Computed values

1. PdSe (palladium monoselenide) (Fm-3m): DFT (LDA) formation energy per atom -0.23 eV per atom
2. 87R-carborundum (R3m): PET-OMAD-S (machine-learned potential) formation energy per atom -0.27 eV per atom; vs expt.: SiC (phase not stated): formation enthalpy -65 kJ/mol (298 K)
3. Co1 Mo7 (R-3m): DFT (LDA) (remark: not the ground state; doubtful: it includes the strain energy of another functional's geometry) formation energy per atom 0.13 eV per atom
4. Fe3 Mn3 Ni2 Pt2 (Pm): DFT-PBEsol formation energy per atom 0.04 eV per atom
5. Ga12 W1 (Im-3): DFT-PBEsol formation energy per atom -0.03 eV per atom
6. Mo3 Se8 W1 (P-6m2): HSE06+D3(BJ) (remark: doubtful: it includes the strain energy of another functional's geometry) formation energy per atom -0.71 eV per atom
7. PbZn2SnS4 (Pmmm): DFT (LDA) (remark: doubtful: it includes the strain energy of another functional's geometry) formation energy per atom -0.42 eV per atom
8. S1 Se1 Te2 Zn4 (C2/m): PET-OMat-S (machine-learned potential) formation energy per atom -0.28 eV per atom
9. C3 Nb3 Ta1 (R3m): MACE-MPA-0 (machine-learned potential) formation energy per atom -0.55 eV per atom
10. Au2 In3 Ni6 Pd1 (P3m1): DFT (r2SCAN) (remark: doubtful: it includes the strain energy of another functional's geometry) formation energy per atom 0.03 eV per atom
11. C2H4N4 (P2_1/c): SevenNet-l3i5 (machine-learned potential) (remark: doubtful: it includes the strain energy of another functional's geometry) formation energy per atom -0.08 eV per atom
12. Rh2 Ta1 Ti1 (P4/mmm): DFT (LDA) formation energy per atom -0.52 eV per atom
13. In2 Pd6 Sb1 Sn1 (P-6m2): PET-OMat-S (machine-learned potential) formation energy per atom -0.42 eV per atom
14. Ba2PtCu (R3m): SCAN (remark: doubtful: it includes the strain energy of another functional's geometry) formation energy per atom -0.54 eV per atom
15. InSeCl (indium selenochloride) (Pmmn): rev-vdW-DF2 formation energy per atom -0.80 eV per atom
16. MgV2B6 (P6/mmm): SCAN (remark: doubtful: it includes the strain energy of another functional's geometry) formation energy per atom -0.52 eV per atom
17. B2 Cr2 Ni1 (Immm): r2SCAN+rVV10 (remark: doubtful: it includes the strain energy of another functional's geometry) formation energy per atom -0.28 eV per atom
18. C1 Hf3 In1 (Cmcm): PET-OMat-S (machine-learned potential) formation energy per atom -0.56 eV per atom
19. Rh4NiAgAl6 (C2/m): MACE-MPA-0 (machine-learned potential) formation energy per atom -0.83 eV per atom
20. HgAl2Te4 (P-42m): r2SCAN+rVV10 (remark: doubtful: it includes the strain energy of another functional's geometry) formation energy per atom -0.43 eV per atom
21. Ba3 Ge2 Hg4 (C2/m): DFT (r2SCAN) formation energy per atom -0.59 eV per atom
22. B1 Na1 Se2 (I-42d): hybrid DFT (HSE06) formation energy per atom -0.58 eV per atom
23. Co1 Ir5 Ta2 (Amm2): MS1 (remark: doubtful: it includes the strain energy of another functional's geometry) formation energy per atom -0.62 eV per atom
24. ScTi2InN (P4/mmm): BEEF-vdW formation energy per atom -0.87 eV per atom